First-principles data

r2SCAN on r2SCAN+rVV10 geometries predicts that a surface Cu atom (bonded to 9 Cu, and to C and Co of the adsorbate; 0.1 Å above the adsorbate-free surface's top heavy atom; one of 5 alike) beside intact adsorbed dicobalt hexacarbonyl tert-butylacetylene on bare Cu(111) (coverage 0.67 per nm²) (remark: partly dissociated, with a bond stretched by over 18%) has a ground-state Bader charge of Cu of 0.07 e, a Cu Bader charge (core-hole state, incl. hole charge) of 0.57 e and a full span of initial-state Cu 2p3/2 XPS shifts within the set of like atoms (highest − lowest) of 0.52 eV.

LAK on r2SCAN geometries gives an O atom (bonded to 2 Ga and 1 Zn; 2.97 Å from the defect) at interstitial H (charge -1; as H on metal; nearest metals Ga at 1.6 Å, Zn at 2.2 Å, Zn at 2.8 Å, Ga at 2.9 Å and Ga at 3.0 Å) in gallium zinc oxide (amorphous, 5 Ga per 1 Zn) (remark: such values missed their lab check; a learned potential made the glass; usually not the lowest form at this charge) a ¹⁷O quadrupolar coupling constant C_Q of 5.27 MHz.

r2SCAN-D4//ωB97X-D3(BJ) gives the gas-phase dissociative ionization of NbCl5(py) forming the NbCl5⁺ ion and neutral pyridine plus 2 e⁻ (py: pyridine) (remark: not checked against measurements) a minimum energy thermochemically required for the reaction at 0 K of 11.11 eV.

r2SCAN meta-GGA predicts that migration of the Hf interstitial in monoclinic zirconium(IV) oxide (space group P21/c) (path: the lowest for long-range travel along one line, charge +2) (remark: a rival form or path lies close; not checked against measurements) has a strain derivative of the migration barrier for biaxial strain in the (001) plane (tensile positive) of -55 meV/% and a strain derivative of the migration barrier for uniaxial stress along [100] (tensile strain positive) of 62 meV/%.

r2SCAN ΔSCF on HSE06 geometries predicts that a Si atom (bonded to 1 O at 1.61 Å and 3 Si at 2.33 Å; bonded to the added O; 6.4 Å into the Si from the interface) at interstitial O (charge 0; 7.9 Å into the Si from the interface) in a stack of SiO2 layer on the (110) surface of silicon (remark: atoms' shifts narrowly missed their lab check; one small model of the interface; the frozen core made Si's shifts 12% too large in test molecules) has a binding-energy shift of the Si 2p photoemission line from its mean position in the defect-free Si interior of 0.61 eV.

r2SCAN+rVV10 predicts that a shorted capacitor of polar (Pca21) Hf0.5Zr0.5O2 (111) between Pt(111) electrodes (6 cation planes thick, ordered alloy, fcc Pt strained to fit the film, abrupt single-domain model, polarization counted from cubic fluorite, with Nb in place of all the outermost cations and 1/2 O added for each outermost cation at its top interface, polarized toward the top interface) (remark: not checked against measurements; the film became distorted at an interface) has a bulk value of the average out-of-plane cation–anion polar shift of 0.17 Å.

B3LYP-D4/C-PCM predicts that the second transition state in the aqueous cleavage of the Si-O bond of Si(C2H5)(CH3)2-OSiH3 (a cluster model of a silylated oxide or low-k film) by F⁻ (3 further explicit waters, etchant at 1 mol/L, associative path; at this point: Si-O breaks) has a r(Si–O_leaving) of 2.208 Å and an imaginary frequency (absolute value) of 72 1/cm.

PBEsol ΔSCF on r2SCAN+rVV10 geometries predicts that a Ru atom (in O3Ru; bonded to 3 O, and to Si and 2 Co of the surface) of reacted RuO4 (split into O3Ru (on Co and Si) and O (on Co and Si)) on bare CoSi2(111), ending in a Si-Co-Si trilayer (coverage 0.91 per nm²) (remark: its lab check passed, but had no case like this; its calibration, in a metal, may not carry over; other products may be lower; less sure for a transition metal in a compound) has a Ru 3d5/2 binding energy (referenced to the Fermi level, calibrated to one measured line) of 279.91 eV.

DFT (PBEsol) gives a single Ti adatom on Ta(110) under 1.5% of biaxial compression (remark: the same calculation in r2SCAN+rVV10 missed its lab check on metal adatoms; functionals disagree on its spin) an adatom adsorption energy, E_ads = E(slab+atom) − E(slab) − E(atom) of -5.348 eV.

HSE06 hybrid DFT gives an N dangling bond (backed by two Ga and one Al) with added F near the interface of Al2O3 on Al0.25Ga0.75N(0001) (1.3 Å into the Al0.25Ga0.75N from interface 2, the N face, (000-1), of Al0.25Ga0.75N against Al2O3) (remark: one site in one model; the site was built around H, so may be tight; a lower structure may be missing; the passivant doesn't stay bonded at the defect; the defect moves or rebonds away from this site; not checked against measurements) a defect passivation energy with a reservoir of F2 molecules and a mid-gap Fermi level in Al0.25Ga0.75N (negative for an exothermic reaction) of -1.79 eV and an energy of passivation by HF with release of 1/2 H2 (exothermic if negative), Fermi level at mid-gap of Al0.25Ga0.75N of 1.12 eV.

DFT (PBEsol) gives zincblende ZnO with 4.17% of the anion sites occupied by S (supercell of Zn48O46S2, σij = 0 for all components) (remark: not checked against measurements) an energy relative to the wurtzite phase of 13.5 meV per formula unit.

optB86b-vdW on r2SCAN geometries gives Au diffusion by exchange with a vacancy in AlIr (space group Pm-3m) (on the Ir sublattice, in a pair with one Ir vacancy) (remark: not checked against measurements; an upper bound; activation energies built on it missed their lab check) a migration energy for three-dimensional diffusion of 4.22 eV and a highest transition-state energy among the impurity hops, referenced to the ground-state impurity–vacancy complex of 2.22 eV.

r2SCAN meta-GGA gives the rearranged defect that started as C on the Al site in Al2Ti (space group Cmmm) (initially on the 2b Al site, a < b) (remark: a host atom left its site as it relaxed) a defect relaxation volume (216-site supercell) of 4.2 Å3, a shortest defect–Al distance of 2.04 Å, a relaxation displacement of the C defect atom away from the site where it began of 2.01 Å and a QTAIM charge of the C defect atom of -2.69 e.

harmonic transition-state theory on rev-vdW-DF2 predicts that the elementary reaction Hhfac* → hfac* + H* at the (100) face of rhodium (Hhfac: hexafluoroacetylacetone (enol), hfac: hexafluoroacetylacetonate) (remark: this method missed its lab check on barriers) has a log10 of the forward rate constant in s⁻¹ at 200 °C of 5.6, a log10 of the forward rate constant in s⁻¹ at 300 °C of 7.0, a log10 of the forward rate constant in s⁻¹ at 400 °C of 8.0, a log10 of the site-normalized backward rate constant in s⁻¹ at unit coverages, 300 °C of 5.3 and a log10 of the reactive uptake coefficient per gas-surface collision at T = 300 °C of 0.0.

r2SCAN+rVV10 predicts that a C atom (bonded to 3 H and Al; one of 2 alike) of intact adsorbed AlMe2Cl on clean GaN(10-10) (at a coverage of 1.01/nm²) (remark: at best metastable, as a reacted form is lower) has a shortest C-H bond distance of 1.09 Å, a largest bonded C–H distance of 1.10 Å, a d(C–Al) of 1.96 Å and a height relative to the topmost heavy atom of the surface before adsorption of 2.6 Å.

RPBE ΔSCF on r2SCAN+rVV10 geometries predicts that a C atom (bonded to H, 2 C and Ru, and to Mo of the surface; C-C 1.44 to 1.49 Å, C-Ru 2.18 Å, C-surface Mo 2.46 Å) of intact adsorbed (benzene)(1,3-cyclohexadiene)ruthenium on clean (110) surface of molybdenum (at a coverage of 0.89/nm²) (remark: its lab check passed, but had no case like this; partly dissociated, with a bond stretched by over 18%) has a C 1s binding energy (referenced to the Fermi level, calibrated to one measured line) of 284.64 eV.

r2SCAN+rVV10 predicts that a Si atom (in C3H9Si; bonded to 3 C, and to Ge of the surface) of the adsorbed product of the step Ge-H* + SiMe3(NMe2) → Ge-SiMe3* + HNMe2 on Ge(111) surface with each outermost Ge atom capped by one H atom (at a coverage of 0.80/nm²) (remark: the product may have lower forms) has a d(Si–C) of 1.87 Å, an adsorbate–surface Si–Ge bond length of 2.42 Å and a height relative to the topmost heavy atom of the surface before adsorption of 2.6 Å.

r2SCAN meta-GGA predicts that C on O's site next to La on Hf's site in monoclinic HfO2 (space group P21/c) (on the O site with 4 Hf neighbours at a mean 2.20 Å, net spin 0 μB at charge -1 and 1 μB at charge -2, in a metastable form at charge -1) (remark: a lower electronic state was found; the host also self-traps holes; such energies were too low in their lab check) has a vertical luminescence energy for valence-band hole capture, initial defect charge -2 of 1.13 eV and a vertical photoionization energy for hole emission from charge state -1 of 2.68 eV.

rev-vdW-DF2 gives the band of the antisymmetric deformation of CH3 bonded to N (4 modes per cell) at the reacting site after the step Si-H* + Mo(NtBu)2(NMe2)2 → Si-Mo(NtBu)2(NMe2)* + HNMe2 on dimerized Si(100) slab (2×1 reconstruction, one terminal H per dimer atom) (slab model with a cell area of 1.2 nm²) (remark: the product may have lower forms) an intensity-weighted mean harmonic frequency of 1430 1/cm.

r2SCAN+rVV10 predicts that monolayer PtSe2 on a polar monolayer of α-In2Se3-type Al2Se3 (1×1 on 1×1 cells, the polar layer strained to fit) (remark: not checked against measurements) has a biaxial strain of the α-In2Se3-type Al2Se3 layer of -1.62 %, a magnitude of the electrostatic potential difference between the vacua on either side of a lone α-In2Se3-type Al2Se3 layer on this lattice of 1.996 V and an isotropic in-plane strain imposed on the PtSe2 layer of 0.00 %.

HSE06 hybrid DFT predicts that a germanium vacancy close to the Ge(001)/Al2O3 interface (0.6 Å into the Ge from interface 1, the upper (001) face of Ge against Al2O3, at a site bonded to 2 Ge + 2 O) (remark: one site in one model; the defect moves or rebonds away from this site; its rebonding leaves an atom further out short of a bond; this method missed its lab check) has a Fermi contact coupling of 73Ge at the atom carrying the most spin, charge state -3 of 5.3 MHz.

HSE06 ΔSCF on r2SCAN+rVV10 geometries gives an F atom (in CF2; bonded to C; one of 2 alike) of reacted CF2 (inserted into a surface Si-O bond) on SiO2 (amorphous, 4.1 surface F per nm²) (at a coverage of 0.69/nm²) (remark: its lab check passed, but had no case like this; one small patch, and a learned potential made the glass; the surface is metastable, as it has a lower form; other products may be lower) an EB(F 1s) (adsorbate-free surface E_vac = 0, calibrated to one experimental line) of 692.87 eV.

HSE06 hybrid DFT predicts that Ti-site Ru in tetragonal strontium titanium trioxide (charge +1, spin 3/2, about C1 symmetry, nucleus: Ru with 6 O at 1.90 to 1.96 Å, part of the defect and with the most spin) (remark: transition-metal guests' couplings missed their lab check; some of the distortion may be the host's own; the orbital term is left out, and may be large) has a principal ¹⁰¹Ru hyperfine coupling constant of smallest magnitude of 68.9 MHz, an A(¹⁰¹Ru) principal component of intermediate magnitude of 69.0 MHz, a ¹⁰¹Ru HFC principal value Ai (largest in magnitude) of 69.2 MHz and a core-polarization contribution to the ¹⁰¹Ru Fermi-contact hyperfine term of 20.2 MHz.

HSE06 on r2SCAN+rVV10 geometries predicts that 2H-MoTe2 (space group P63/mmc) with W replacing 4.17% of the Mo atoms (5.4×10²⁰ cm⁻³) (ordered uncharged dopants in a bulk layered crystal, r2SCAN+rVV10-optimized lattice of the undoped material, spin-orbit effects ignored) (remark: not checked against measurements) has a doping-induced valence band edge shift (aligned at the host cores) of -0.001 eV, a spectral weight PKm(k) of the valence band edge state of 100 %, a W contribution to the valence band maximum of 2.2 %, a doping-induced conduction band edge shift (aligned at the host cores) of 0.004 eV, a spectral weight retained by the conduction band edge of 100 % and a W contribution to the conduction band minimum of 1.8 %.